Simulation summary

Q: What does HSE06 give for θ-Al2O3 (C2/m) (+3.6% uniaxial strain along [100], other dimensions held) (remark: doubtful: two programs disagree under PBEsol)?
A: The energy relative to the unstrained cell is 10.34 meV/atom.

Q: What does PBEsol give for Hf<sub>4</sub>TeSe<sub>3</sub> (Cc) (38% unlike-species pairs, Cc ordering)?
A: The energy relative to the C2 order is -11.56 meV/atom.

Q: What does N12 give for Ga4P2AsSb (P3m1) (+3% biaxial strain in the (0001) plane)?
A: The energy relative to the unstrained cell is 18.85 meV/atom and the mean in-plane stress, positive in tension is 4.417 GPa.

Q: What does LDA give for Ag<sub>2</sub>Sn<sub>3</sub>GeAs<sub>6</sub> (P1) (remark: doubtful: it includes the strain energy of another functional's geometry)?
A: The formation energy is 0.07 eV/atom.

Q: What does HISS give for Ca<sub>4</sub>Ni<sub>4</sub>Al (C2/m)?
A: The volume is 20.6 Å³/atom.

Task: estimate the r2SCAN+rVV10 result for Sc<sub>4</sub>PtNi<sub>2</sub>Ga (R-3m).
Answer: volume 16.8 Å³/atom

Q: What does r2SCAN give for La<sub>4</sub>Ni<sub>6</sub>Rh<sub>2</sub>SiGe<sub>7</sub> (I-42m)?
A: The elastic constant C33 is 178.5 GPa, the elastic constant C44 is 77.80 GPa, the Poisson's ratio (Hill average) is 0.321, the longitudinal speed of sound in a polycrystal is 4.929 km/s, the transverse speed of sound in a polycrystal is 2.533 km/s and the elastic Debye temperature is 326.7 K.

Q: What does r2SCAN give for Y<sub>4</sub>Ag<sub>2</sub>InGa (R-3m)?
A: The lattice constant a is 5.171 Å, the lattice constant c is 25.28 Å, the density is 6.435 g/cm³ and the mean distance to the nearest neighbour is 3.106 Å.